MoVTa4, (110)-cut slab, about 9 Å thick, with Cr for the outermost V by r²SCAN => E_vac − E_F 4.68 eV
(10-10)-oriented Ga3IrY2 surface (P6_3/mmc, #194), 9.4 Å film by HSE06 (remark: doubtful: it includes the strain energy of another functional's geometry) => surface energy γ 1.23 J/m^2
ZnNi14Ta (P4/mmm, #123), neutral interstitial O atom (O_i), 32-atom cell by HSE06 => net spin magnetisation per cell 16.07 Bohr magnetons, largest local magnetic moment (spin contribution) 1.185 Bohr magnetons
SeO2 (P2_12_12_1, #19), In incorporated on the Se sublattice (InSe), 1 in 8 by HSE06+D3 => unit cell dimension a 4.295 angstrom, cell length b 5.433 angstrom, c lattice constant 7.820 angstrom, mean dopant–neighbour distance over the 3 closest atoms 2.122 angstrom, volumetric strain based on volume per atom -0.376 %
ordered Sc2S2.5Se0.5 (C2/m, #12) by HSE06 => volume 22.2 Å³ per atom
(100)-oriented Ni5Ta surface (C2/m, #12), 11.4 Å film by HSE12s (remark: doubtful: it includes the strain energy of another functional's geometry) => surface energy γ 2.27 J/m^2
(100)-oriented Mn2CrSrF8 surface (Cmmm, #65), 10.5 Å film by PBEsol (remark: not the ground state) => E_vac − E_CBM 3.45 eV
Ta5ZrC6 (Cmmm, #65) by PET-MAD-S 1.6 (machine-learned potential) => minimum optical phonon frequency ω_min at the Γ point (imaginary modes negative) 72.75 cm-1
Nb4GeC2Sb (P-6m2, #187), Ga incorporated on the Ge sublattice (GaGe), 1 in 4 by HSE06 => substitution energy 0.12 eV
AlNiSc (P-62m, #189) by MACE-MPA-0 (machine-learned potential) => volume 16.0 Å³ per atom
ScAlO3 perovskite (Pnma), Ni substituting for Al, 1 in 8 by HSE06 => unit cell dimension a 5.221 angstrom, cell length b 7.247 angstrom, c lattice constant 4.913 angstrom, mean dopant–neighbour distance over the 6 closest atoms 1.934 angstrom, volumetric strain based on volume per atom 0.491 %
Au2RhY (P4/mmm, #123), neutral vacancy on the Y sublattice (VY), 32-atom cell by PBEsol => density of states N(E) averaged over approximately E_F ± 0.4 eV 0.362 states/eV per atom
(10-11)-oriented Sn4Ir3 surface (R-3m, #166), 3.6 Å film by optPBE-vdW (remark: doubtful: it includes the strain energy of another functional's geometry) => surface energy γ 1.05 J/m^2
NiPt6W (P4/mmm, #123), neutral vacancy on the Ni sublattice (VNi), 32-atom cell, from the pure elements by SevenNet-0 (machine-learned potential) => formation energy E_f 0.63 eV
AlMnCrTi (F-43m, #216) by r²SCAN (remark: doubtful) => total magnetic moment per atom 0.99 Bohr magnetons per atom
PdRuLa2 (Fm-3m, #225) by r²SCAN+SOC => density of states N(E) averaged over approximately E_F ± 0.4 eV 0.546 states/eV per atom
(010)-oriented BiMnS2Cl surface (Pnma, #62), 3.8 Å film by r²SCAN (remark: not the ground state) => total magnetic moment per atom 1.00 Bohr magnetons per atom
RhIrW (P2_1/m, #11) by MACE-MPA-0 (machine-learned potential) => minimum optical phonon frequency ω_min at the Γ point (imaginary modes negative) 115.2 cm-1
(10-11)-oriented mu-phase Ni6Ta7 surface, 12.5 Å film by HISS => E_vac − E_F 4.35 eV
Pd4BaGe4 (I4/m, #87) by MACE-MPA-0 (machine-learned potential) => bulk elastic modulus 79 GPa
PtCo2Ni3 (Pm, #6) by PBEsol => total magnetic moment per atom 0.95 Bohr magnetons per atom
rock-salt AgF (Fm-3m), (001) surface, 12.2 Å film by rev-vdW-DF2 (remark: doubtful: it includes the strain energy of another functional's geometry) => surface energy γ 0.37 J/m^2
AlMoVNb (Ama2, #40) by HSE06 (remark: doubtful: it includes the strain energy of another functional's geometry) => enthalpy of formation -0.20 eV per atom
Al10Ge2O19 (Cmc2_1, #36), P incorporated on the O sublattice (PO) (site 15 of 15), 1 in 38 by r²SCAN (remark: doubtful: two programs disagree under PBEsol) => net spin magnetisation per cell 1 Bohr magnetons
In3AuRh2Y3 (P31m, #157), neutral vacancy on the Rh sublattice (VRh), 27-atom cell by rVV10 => density of states N(E) averaged over approximately E_F ± 0.4 eV 0.657 states/eV per atom
OsRuBa6N6O (R3, #146) by SevenNet-0 (machine-learned potential) => arithmetic mean of the Voigt and Reuss shear moduli 13.25 GPa, modulus of elasticity (Hill average) 35.24 GPa, largest normal-mode wavenumber at the simulation cell's Brillouin-zone center 719.7 cm-1, formation energy referenced to the R-3 phases of Ba6Os2N6O and Ba6Ru2N6O -1.503 meV per atom, VRH Poisson's ratio 0.330, longitudinal wave speed c_L in a polycrystal 2.954 km s⁻¹
(100)-oriented NiPt3La3 surface (Imm2, #44), 8.1 Å film by PET-OMat-S (machine-learned potential) => surface energy γ 0.90 J/m^2
YCuP (I41md), (110) surface, 5.5 Å film by r²SCAN+SOC => ionization potential 3.45 eV
PtCo2Hf5 (Fmmm, #69), Ag incorporated on the Pt sublattice (AgPt), 1 in 4 by r²SCAN+SOC (remark: doubtful: it includes the strain energy of another functional's geometry) => substitution energy 2.50 eV
ZrTiN2 (P-3m1), neutral Ti-on-Zr antisite (site 2 of 2), 48-atom cell by HSE06 => density of states N(E) averaged over approximately E_F ± 0.4 eV 0.311 states/eV per atom
LiNbO3-type ZnTiO3 (R3c), Ca substituting for Zn, 1 in 8 by optB86b-vdW (remark: doubtful: it includes the strain energy of another functional's geometry) => substitution energy -3.60 eV
Zr3Hf4C2N5 (Cm, #8), S incorporated on the C sublattice (SC) (next to 3 Hf and 3 Zr), 1 in 6 by r²SCAN+D3(BJ) => substitution energy 0.00 eV